Relaxed structures from a DFT study of Mg on Si's site next to Sc on Si's site in SiC (P63mc)

They can include metastable forms and reference structures, such as a clean host or a free molecule. Learned potentials proposed many of the starting structures, and made any amorphous part.

A periodic cell (C200MgScSi198, charge -1, net moment 2 μB), relaxed in r2SCAN:
400
Lattice="15.3893 0 0 -7.6947 13.3275 0 0 0 20.1545" pbc="T T T"
Si -0.001 0.001 0
Si 3.079 -0.001 0.001
Si 6.156 -0.001 0.002
Si 9.234 0 0
Si 12.311 0.001 0
Si -1.54 2.666 0
Si 7.696 2.665 0
Si 10.773 2.666 0
Si -3.077 5.331 0
Si 9.235 5.33 0
Si -4.615 7.997 0.002
Si -6.154 10.662 0.001
Si -3.077 10.662 0.002
C -0.001 0.001 1.888
C 3.08 0 1.889
C 9.235 0 1.888
C 12.312 0 1.889
C -1.539 2.665 1.889
C 1.536 2.667 1.881
C 4.621 2.668 1.88
C 7.697 2.665 1.887
C 10.773 2.665 1.889
C -3.077 5.33 1.888
C 0.001 5.329 1.883
C 3.079 5.331 1.884
C 6.157 5.33 1.885
C 9.235 5.33 1.887
C -4.615 7.997 1.89
C -1.536 7.992 1.882
C 1.542 7.995 1.881
C 4.618 7.996 1.884
C 7.695 7.992 1.88
C -6.154 10.66 1.889
C -3.074 10.66 1.889
C 0.005 10.662 1.882
C 3.08 10.663 1.883
C 6.153 10.664 1.881
C -1.539 13.326 1.89
Si 0 1.777 2.519
Si 3.079 1.784 2.504
Si 6.157 1.777 2.517
Si 9.235 1.776 2.52
Si 12.312 1.777 2.521
Si -1.538 4.443 2.519
Si 1.54 4.443 2.514
Si 4.618 4.443 2.515
Si 7.696 4.442 2.518
Si 10.774 4.442 2.52
Si -3.075 7.108 2.519
Si 0.004 7.106 2.512
Si 3.08 7.107 2.515
Si 6.156 7.107 2.515
Si 9.234 7.107 2.517
Si -4.61 9.775 2.529
Si -1.531 9.769 2.515
Si 1.543 9.771 2.512
Si 4.617 9.773 2.514
Si 7.689 9.769 2.504
Si -6.156 12.44 2.518
Si -3.075 12.433 2.529
Si 0.002 12.437 2.519
Si 3.078 12.438 2.519
Si 6.156 12.439 2.519
C 0.001 1.778 4.415
C 3.079 1.8 4.386
C 6.157 1.78 4.408
C 9.235 1.776 4.415
C 12.312 1.777 4.416
C -1.537 4.442 4.414
C 1.542 4.445 4.407
C 4.62 4.445 4.409
C 7.696 4.442 4.412
C 10.774 4.442 4.415
C -3.075 7.107 4.411
C 0.012 7.101 4.401
C 3.083 7.105 4.409
C 6.155 7.104 4.409
C 9.231 7.106 4.408
C -4.609 9.776 4.425
C -1.519 9.762 4.393
C 1.552 9.767 4.401
C 4.616 9.77 4.407
C 7.676 9.761 4.386
C -6.158 12.44 4.411
C -3.076 12.432 4.425
C 0.003 12.437 4.411
C 3.079 12.438 4.414
C 6.156 12.438 4.415
Si 0.001 0 5.042
Si 3.079 0.019 5.015
Si 6.155 0.003 5.036
Si 12.311 -0.001 5.04
Si -1.538 2.667 5.04
Si 1.54 2.672 5.034
Si 4.62 2.669 5.033
Si 7.695 2.665 5.038
Si 10.772 2.666 5.04
Si -3.076 5.333 5.041
Si 0.005 5.331 5.035
Si 3.081 5.331 5.035
Si 6.158 5.33 5.035
Si 9.234 5.331 5.038
Si -1.523 7.989 5.029
Si 1.545 7.993 5.033
Si 4.619 7.994 5.035
Si 7.693 7.992 5.033
Si 10.77 7.996 5.036
Si 0.015 10.653 5.029
Si 3.081 10.659 5.035
Si 6.151 10.658 5.034
Si 9.217 10.652 5.015
Si 1.538 13.325 5.041
Si -3.045 10.643 5.082
C 3.062 0.229 6.847
C 9.028 10.561 6.847
C 6.161 0.009 6.912
C 9.237 0 6.929
C 12.308 0.002 6.929
C 15.382 0.005 6.932
C -1.542 2.668 6.929
C 1.525 2.697 6.922
C 4.626 2.689 6.924
C 7.698 2.668 6.925
C 10.772 2.666 6.928
C -3.076 5.329 6.929
C 0.008 5.326 6.922
C 3.082 5.332 6.924
C 6.155 5.331 6.924
C 9.233 5.327 6.925
C -1.501 7.952 6.904
C 1.551 7.99 6.921
C 4.618 7.993 6.924
C 7.679 7.977 6.924
C 10.767 7.988 6.912
C -2.91 10.566 6.926
C 0.058 10.651 6.904
C 3.087 10.658 6.922
C 6.121 10.659 6.922
Si -3.039 8.828 7.535
Si 0.01 8.88 7.546
Si -1.47 11.546 7.535
Mg -4.622 11.553 7.478
Si 1.522 0.921 7.561
Si 4.628 0.898 7.561
Si 7.696 0.89 7.561
Si 10.77 0.89 7.56
Si 13.844 0.892 7.561
Si -0.006 3.564 7.56
Si 3.077 3.559 7.558
Si 6.165 3.558 7.561
Si 9.234 3.554 7.559
Si 12.309 3.555 7.56
Si -1.525 6.206 7.559
Si 1.542 6.218 7.556
Si 4.618 6.219 7.557
Si 7.696 6.209 7.561
Si 10.772 6.218 7.561
Si 3.081 8.883 7.556
Si 6.152 8.884 7.558
Si 9.231 8.87 7.561
Si 1.558 11.545 7.559
Si 7.659 11.549 7.561
Si 4.605 11.551 7.56
C -3.07 8.653 9.371
C 0.004 8.883 9.446
C -1.334 11.66 9.371
C 1.507 0.937 9.455
C 4.617 0.89 9.459
C 7.714 0.925 9.456
C 10.775 0.892 9.455
C 13.842 0.894 9.456
C -0.004 3.557 9.455
C 3.079 3.558 9.455
C 6.158 3.559 9.456
C 9.234 3.554 9.454
C 12.31 3.551 9.455
C -1.515 6.182 9.455
C 1.543 6.217 9.453
C 4.618 6.219 9.454
C 7.692 6.216 9.456
C 10.751 6.185 9.456
C 3.082 8.883 9.453
C 6.153 8.882 9.455
C 9.232 8.885 9.459
C 1.584 11.549 9.455
C 4.613 11.553 9.455
C 7.637 11.555 9.455
C -4.904 11.717 9.524
Sc -3.119 10.686 9.916
Si 6.187 0.013 10.068
Si 9.237 0.001 10.073
Si 12.308 0.001 10.078
Si 15.378 0.007 10.078
Si 3.04 0.069 10.118
Si -1.542 2.668 10.078
Si 1.53 2.69 10.084
Si 4.619 2.668 10.08
Si 7.702 2.677 10.08
Si 10.772 2.666 10.077
Si -3.077 5.328 10.073
Si 0.007 5.323 10.08
Si 3.08 5.334 10.078
Si 6.154 5.332 10.079
Si 9.228 5.319 10.08
Si -1.534 7.964 10.065
Si 1.538 7.998 10.073
Si 4.616 7.994 10.078
Si 7.694 7.993 10.08
Si 10.777 7.963 10.068
Si 0.031 10.675 10.065
Si 3.089 10.66 10.08
Si 6.131 10.658 10.084
Si 9.155 10.661 10.118
C 3.074 0.028 12.003
C 6.155 0.004 11.967
C 9.233 0.001 11.966
C 12.309 0 11.968
C 15.387 0.002 11.969
C -1.54 2.667 11.968
C 1.537 2.676 11.975
C 4.616 2.671 11.972
C 7.694 2.67 11.971
C 10.771 2.667 11.967
C -3.079 5.332 11.966
C 0.002 5.333 11.971
C 3.078 5.333 11.969
C 6.154 5.332 11.969
C 9.23 5.33 11.971
C -1.539 7.996 11.964
C 1.538 7.997 11.966
C 4.615 7.996 11.969
C 7.69 7.995 11.972
C 10.769 7.995 11.967
C 0 10.663 11.964
C 3.078 10.66 11.971
C 6.146 10.659 11.975
C 9.207 10.652 12.003
C -3.09 10.669 12.094
Si -0.001 1.78 12.598
Si 3.077 1.791 12.617
Si 6.155 1.775 12.597
Si 9.232 1.777 12.596
Si 12.31 1.778 12.596
Si -1.54 4.446 12.596
Si 1.537 4.449 12.603
Si 4.617 4.445 12.599
Si 7.694 4.443 12.601
Si 10.772 4.445 12.596
Si -3.079 7.114 12.593
Si -0.005 7.113 12.595
Si 3.074 7.11 12.597
Si 6.154 7.107 12.599
Si 9.235 7.11 12.597
Si -4.614 9.778 12.612
Si -1.556 9.783 12.599
Si 1.532 9.776 12.595
Si 4.611 9.772 12.603
Si 7.682 9.768 12.617
Si -6.157 12.44 12.605
Si -3.08 12.434 12.612
Si -0.005 12.437 12.593
Si 3.074 12.438 12.596
Si 6.153 12.438 12.598
C -0.001 1.779 14.495
C 3.075 1.788 14.508
C 6.155 1.781 14.496
C 9.233 1.778 14.493
C 12.31 1.778 14.493
C -1.54 4.444 14.493
C 1.538 4.446 14.498
C 4.616 4.445 14.496
C 7.693 4.444 14.497
C 10.772 4.443 14.493
C -3.08 7.11 14.495
C 0 7.108 14.494
C 3.076 7.109 14.494
C 6.153 7.108 14.496
C 9.23 7.107 14.496
C -4.633 9.766 14.515
C -1.529 9.768 14.507
C 1.539 9.774 14.494
C 4.613 9.773 14.498
C 7.684 9.77 14.508
C -6.157 12.44 14.503
C -0.003 12.44 14.495
C 3.076 12.44 14.493
C 6.154 12.439 14.495
C -3.08 12.457 14.515
Si -0.001 0.001 15.118
Si 3.078 0.006 15.124
Si 6.154 0.004 15.121
Si 9.23 0 15.114
Si 12.309 0.001 15.115
Si -1.54 2.667 15.115
Si 1.537 2.67 15.121
Si 4.617 2.669 15.12
Si 7.694 2.666 15.116
Si 10.771 2.667 15.114
Si -3.079 5.335 15.114
Si -0.002 5.334 15.115
Si 3.077 5.333 15.116
Si 6.155 5.332 15.117
Si 9.233 5.332 15.116
Si -1.538 7.999 15.118
Si 1.537 7.998 15.114
Si 4.615 7.996 15.116
Si 7.692 7.995 15.12
Si 10.769 7.997 15.121
Si -3.08 10.663 15.105
Si -0.002 10.661 15.118
Si 3.074 10.662 15.115
Si 6.151 10.662 15.121
Si 9.229 10.659 15.124
C -0.002 0.002 17.008
C 3.075 0.003 17.013
C 6.158 0.002 17.011
C 9.233 0.001 17.005
C 12.31 0.001 17.005
C -1.541 2.666 17.005
C 1.536 2.667 17.009
C 4.618 2.667 17.009
C 7.695 2.666 17.006
C 10.772 2.666 17.005
C -3.079 5.331 17.005
C -0.002 5.332 17.005
C 3.078 5.332 17.006
C 6.155 5.331 17.006
C 9.234 5.331 17.006
C -1.54 7.995 17.009
C 1.538 7.997 17.005
C 4.616 7.997 17.006
C 7.694 7.995 17.009
C 10.772 7.994 17.011
C -3.079 10.663 17.005
C 0.001 10.664 17.009
C 3.077 10.663 17.005
C 6.153 10.664 17.009
C 9.23 10.664 17.013
Si 1.537 0.889 17.639
Si 4.617 0.888 17.638
Si 7.695 0.889 17.638
Si 10.771 0.889 17.635
Si 13.849 0.89 17.636
Si -0.002 3.555 17.635
Si 3.077 3.555 17.635
Si 6.157 3.554 17.635
Si 9.234 3.554 17.635
Si 12.31 3.555 17.635
Si -1.541 6.22 17.635
Si 1.538 6.22 17.633
Si 4.617 6.22 17.635
Si 7.695 6.219 17.635
Si 10.773 6.22 17.638
Si -3.079 8.887 17.635
Si -0.002 8.886 17.634
Si 3.077 8.886 17.633
Si 6.155 8.886 17.635
Si 9.234 8.885 17.638
Si -4.616 11.55 17.637
Si -1.541 11.551 17.635
Si 1.538 11.552 17.635
Si 4.615 11.552 17.635
Si 7.694 11.552 17.639
C 1.538 0.889 19.533
C 4.617 0.889 19.532
C 7.696 0.889 19.533
C 10.773 0.889 19.531
C 13.85 0.889 19.531
C -0.002 3.554 19.529
C 3.078 3.554 19.529
C 6.158 3.554 19.529
C 9.235 3.554 19.531
C 12.311 3.554 19.531
C -1.539 6.218 19.53
C 1.539 6.219 19.528
C 4.618 6.219 19.529
C 7.696 6.218 19.529
C 10.773 6.219 19.533
C -3.077 8.885 19.531
C 0.001 8.885 19.529
C 3.079 8.886 19.528
C 6.156 8.885 19.529
C 9.234 8.885 19.532
C -4.616 11.55 19.533
C -1.539 11.551 19.531
C 1.54 11.552 19.53
C 4.616 11.553 19.529
C 7.695 11.551 19.533
Si 4.619 2.666 20.15
Si 1.54 7.996 20.15
Si 7.695 7.995 20.15
Si 1.537 2.666 20.15
Si -0.001 5.33 20.151
Si 3.078 5.331 20.151
Si 6.157 5.331 20.152
Si -1.539 7.995 20.151
Si 4.617 7.997 20.151
Si 0.002 10.663 20.151
Si 3.078 10.663 20.151
Si 6.154 10.664 20.15
